Computed values

* bare anatase TiO2(101), surface Ti atom (bonded to 5 O, and to O of the adsorbate; 0.8 Å below the adsorbate-free surface's top heavy atom; one of 2 alike) beside intact adsorbed RuO4, coverage 0.86 per nm²: r2SCAN+rVV10 shortest Ti–O bond 1.79 angstrom, maximum Ti–O bond length 2.04 angstrom, r(Ti_surf–O_ads) 2.45 angstrom